Compound	Symmetry	Method	Modulus of elasticity in shear [GPa]	E [GPa]
VSCl	I4̄m2, #119	r2SCAN	26	64
Th2Hg3Sn3	Pmmm	r2SCAN	30	81
lanthanum aluminum oxide (La₄Al₃O₁₀)	I4/mmm, #139	PBEsol	106	269
yttrium iron silicide (YFe₁₀Si₂)	Immm, #71	r2SCAN	82	205
Ag₂SbTe₃	Immm, #71	r2SCAN+rVV10	23	62
Y-Zr-Fe compound YZrFe₄	F4̄3m, #216	r2SCAN	70	174
Ca-Mg-Bi compound CaMgBi₂	P4/nmm, #129	r2SCAN+rVV10	24	59
ordered Cu₂Sn₀.₅Ge₀.₅	Cmcm, #63	PBEsol	47	125